{"formula": "GaSr2", "sg": "C2/m", "xc": "r²SCAN+rVV10", "exfoliation energy (E_exf) [meV Å⁻²]": 52.5, "exfoliation energy [meV atom⁻¹]": 256, "single-layer electronic density of states at the Fermi energy [per eV per atom]": 0.72, "monolayer WF [eV]": 2.84, "monolayer thickness t (top to bottom atomic plane) [Å]": 5.14}
{"formula": "FO2SeTl", "sg": "P21/m", "xc": "r²SCAN+rVV10", "exfoliation energy (E_exf) [meV Å⁻²]": 18.0, "exfoliation energy [meV atom⁻¹]": 50, "monolayer ionization energy [eV]": 5.91}
{"formula": "O3PbTi", "sg": "P21/m", "xc": "r²SCAN+rVV10", "exfoliation energy (E_exf) [meV Å⁻²]": 26.9, "exfoliation energy [meV atom⁻¹]": 59, "monolayer ionization energy [eV]": 5.09}
{"formula": "F12Ta2V", "sg": "P-1", "xc": "r²SCAN+U+rVV10", "exfoliation energy (E_exf) [meV Å⁻²]": 17.6, "exfoliation energy [meV atom⁻¹]": 28, "monolayer ionization energy [eV]": 6.02}
{"formula": "AsFSe2Sr", "sg": "P4/nmm", "xc": "r²SCAN+rVV10", "exfoliation energy (E_exf) [meV Å⁻²]": 30.7, "exfoliation energy [meV atom⁻¹]": 48, "monolayer ionization energy [eV]": 5.69, "1L electron affinity [eV]": 5.41, "monolayer thickness t (top to bottom atomic plane) [Å]": 11.23}
{"formula": "AsGe", "sg": "R-3m", "xc": "r²SCAN+rVV10", "exfoliation energy (E_exf) [meV Å⁻²]": 18.3, "exfoliation energy [meV atom⁻¹]": 56, "monolayer ionization energy [eV]": 5.72, "1L electron affinity [eV]": 4.22}
{"formula": "HISZr", "sg": "R3m", "xc": "r²SCAN+rVV10", "exfoliation energy (E_exf) [meV Å⁻²]": 26.2, "exfoliation energy [meV atom⁻¹]": 75, "exfoliation energy from a more stable stacking [meV Å⁻²]": 27.3, "work function difference ΔΦ between the two faces of the monolayer [eV]": 1.95}
{"formula": "IO3ScSr2", "sg": "P4/nmm", "xc": "r²SCAN+rVV10", "exfoliation energy (E_exf) [meV Å⁻²]": 16.1, "exfoliation energy [meV atom⁻¹]": 19, "monolayer ionization energy [eV]": 6.84}